Relaxed structures from a DFT study of these cases:
- an O vacancy with added F near the interface of Al2O3 on As-terminated In0.5Ga0.5As(001)
- an O vacancy near the interface of Al2O3 on As-terminated In0.5Ga0.5As(001)

They can include metastable forms and reference structures, such as a clean host or a free molecule. Learned potentials proposed many of the starting structures, and made any amorphous part.

A periodic cell (Al58As56FGa24H4In24O80, charge +1), relaxed in HSE06:
247
Lattice="11.849 0 0 0 11.7451 0 -0.5169 -0.4714 31.2563" pbc="T T T"
As 0.91 0.714 0.205
As 7.972 2.083 0.245
As 4.159 4.708 0.206
As 8.122 7.751 0.263
As 10.662 4.822 0.393
H 5.264 5.734 0.402
As 0.67 6.492 0.518
As 3.45 9.319 0.63
As 9.606 9.693 0.647
In 11.812 2.74 1.555
In 5.781 8.727 1.558
Ga 2.644 11.453 1.586
In 5.718 2.922 1.689
Ga 8.534 0.003 1.752
Ga 9.006 5.922 1.846
Ga 2.635 5.706 1.905
In 11.689 8.603 1.896
As 4.105 1.285 3.002
As 10.099 1.38 3.108
As 7.387 4.401 3.1
As 4.197 7.185 3.178
As 7.255 10.167 3.199
As 1.418 4.102 3.286
As 1.396 10.126 3.297
As 10.136 7.266 3.505
Ga 8.696 2.822 4.573
In 5.657 11.653 4.634
Ga 2.848 2.709 4.67
In 5.722 5.707 4.684
Ga 2.812 8.631 4.671
In 11.594 11.609 4.668
In 11.724 5.631 4.767
Ga 8.652 8.737 4.762
As 1.421 1.282 6.126
As 7.322 1.351 6.069
As 4.135 10.142 6.138
As 4.177 4.192 6.153
As 10.032 4.22 6.152
As 1.452 7.174 6.158
As 7.285 7.215 6.157
As 10.046 10.168 6.194
Ga 8.671 -0.098 7.591
In 5.768 2.76 7.636
In 11.678 2.768 7.591
Ga 2.797 5.689 7.591
Ga 8.679 5.74 7.595
In 11.67 8.646 7.607
In 5.72 8.69 7.638
Ga 2.765 11.575 7.621
As 4.152 1.293 9.094
As 10.066 1.322 9.058
As 1.407 4.257 9.061
As 7.328 4.278 9.088
As 4.135 7.166 9.06
As 10.051 7.192 9.078
As 1.407 10.113 9.094
As 7.331 10.172 9.078
In 11.655 -0.143 10.532
Ga 2.781 2.793 10.518
Ga 8.723 2.806 10.509
In 11.63 5.695 10.534
Ga 2.77 8.606 10.534
Ga 8.694 8.697 10.54
In 5.755 -0.146 10.594
In 5.702 5.722 10.56
As 1.383 1.37 11.979
As 7.363 1.392 12.012
As 4.127 4.233 12.048
As 10.081 4.198 12.037
As 1.366 7.154 12.002
As 7.297 7.215 11.99
As 4.181 10.041 11.987
As 10.083 10.153 12.027
Ga 2.792 -0.162 13.293
Ga 8.654 5.702 13.377
Ga 8.761 -0.04 13.459
In 5.788 2.828 13.535
Ga 2.679 5.659 13.479
In -0.182 8.652 13.485
In -0.16 2.784 13.58
In 5.746 8.621 13.576
As 4.138 1.243 14.789
As 9.968 7.142 14.84
As 1.432 10.236 14.813
As 4.01 7.112 14.943
As 7.407 10.246 14.872
As 7.302 4.416 15.036
As 10.144 1.318 15.119
As 1.394 4.228 15.138
In 5.618 -0.235 16.331
Ga 8.792 8.773 16.29
Ga 2.85 8.857 16.286
Ga 2.777 2.497 16.423
Ga 8.68 2.891 16.389
In 11.548 5.812 16.421
In -0.072 -0.241 16.596
In 5.509 5.704 16.57
As 0.734 7.988 17.493
As 6.578 7.966 17.505
H 8.432 0.295 17.727
As 7.317 1.329 17.712
As 2.142 0.537 17.794
As 4.555 3.505 17.785
As 10.632 9.469 17.905
As 4.686 9.603 17.878
As 9.997 4.528 18.173
H 1.039 7.661 18.941
Al 2.991 3.992 19.45
O 0.003 2.095 19.836
O 1.406 4.742 19.762
Al 8.634 5.754 19.775
O 6.891 5.878 19.811
O 9.676 -0.249 19.858
Al -0.187 3.869 19.854
Al 6.904 7.87 19.895
Al 1.532 1.128 20.046
Al 7.452 1.756 20.108
O 6.969 9.628 20.212
O 4.522 0.377 20.344
Al 10.438 1.162 20.392
O 9.084 2.412 20.4
O 8.789 7.451 20.372
O 2.732 2.535 20.647
O 3.819 5.195 20.577
Al 8.353 10.693 20.569
Al 5.636 10.844 20.606
Al 4.492 2.001 20.742
O 6.12 2.793 20.714
Al 5.485 5.734 20.849
O 7.139 0.193 20.919
Al 2.132 5.893 21.055
O 5.483 7.499 21.095
O 0.947 -0.019 21.236
O 2.642 7.575 21.415
F 8.719 4.989 21.55
O 11.081 3.99 21.575
O 0.388 6.454 21.61
Al 9.841 8.197 21.626
O -0.356 8.914 21.872
O 9.083 9.797 21.93
Al 4.178 8.329 22.004
O 4.759 10.044 22.015
Al 9.516 2.958 22.083
O 10.486 1.329 22.168
Al 0.571 10.463 22.32
O 6.3 5.104 22.358
Al 1.086 7.919 22.384
O 4.428 2.693 22.485
Al 6.227 3.288 22.459
O 1.976 4.811 22.506
Al 0.172 5.051 22.64
O 7.869 2.527 22.681
Al 2.746 3.264 22.758
Al 7.846 5.922 22.937
O 9.236 7.126 22.971
O 1.861 9.493 23.02
O 1.296 2.48 23.346
Al -0.372 1.973 23.435
Al 9.615 10.51 23.424
Al 4.798 10.992 23.579
O 5.912 0.752 23.732
O 4.092 7.752 23.709
O 11.296 10.898 23.733
O 10.17 3.128 23.8
O 8.461 -0.08 24.033
Al 7.507 1.427 24.024
O 3.56 0.537 24.118
O 1.25 7.368 24.078
O 7.047 7.076 24.224
O 6.139 3.151 24.294
O -0.38 5.267 24.333
Al 4.661 1.954 24.44
O 8.292 4.908 24.376
O 6.104 10.011 24.41
Al 2.557 8.631 24.549
O 3.266 3.325 24.625
O 8.991 9.335 24.646
Al 8.77 7.598 24.66
Al 5.348 7.185 24.796
O 3.749 9.993 24.837
Al 9.966 4.438 24.981
O 0.029 1.447 25.061
Al 6.671 4.61 25.119
Al 7.652 10.42 25.05
Al 1.591 2.427 25.236
O 5.117 5.474 25.258
Al 0.854 6.156 25.315
Al -0.137 -0.233 25.378
Al 3.016 -0.276 25.664
O 7.921 1.653 25.799
Al 3.599 4.629 25.834
O 2.502 5.939 25.934
O 9.611 6.849 25.949
O 1.334 10.743 25.868
Al 5.262 9.833 26.02
O 2.488 1.311 26.292
O 4.968 1.973 26.258
O 1.033 3.713 26.252
O 5.292 8.077 26.321
O 2.236 8.463 26.308
O 10.315 0.064 26.458
O 9.844 3.513 26.49
Al 9.543 1.714 26.614
O 7.057 10.213 26.656
Al 6.579 2.321 26.77
O 6.832 4.087 26.759
O 0.318 6.742 26.896
O 4.39 11.113 26.886
O 11.13 9.246 27.229
Al 10.589 7.531 27.256
Al 1.128 9.561 27.316
O 3.533 3.86 27.463
Al 2.153 7.003 27.484
Al 3.523 2.038 27.554
Al 1.125 3.662 27.991
Al 10.629 10.826 27.962
Al 5.202 7.613 28.064
O 3.832 6.528 28.262
O 8.45 8.438 28.339
Al 7.695 9.987 28.302
O 0.478 11.126 28.326
O 9.401 1.934 28.382
O 6.921 1.997 28.425
Al 9.704 3.715 28.357
Al 6.764 4.853 28.356
O 6.592 6.587 28.421
O 1.874 2.129 28.617
O 1.774 8.465 28.642
O -0.472 4.093 28.698
O 1.691 5.297 28.708
O 9.055 11.103 28.697
Al 4.759 11.215 28.655
O 8.464 4.921 28.78
O 10.365 6.736 28.84
O 4.703 9.161 28.773
O 4.481 1.333 28.903
Al 3.623 4.892 28.994
O 6.555 11.149 29.045
Al 8.46 6.852 29.123
Al 8.015 0.791 29.22
O 5.445 4.088 29.218
O 2.985 11.044 29.195
Al 1.555 0.454 29.343
Al -0.07 5.713 29.383
Al 3.056 9.282 29.584
Al 5.698 2.349 29.707
H 9.523 9.429 30.477
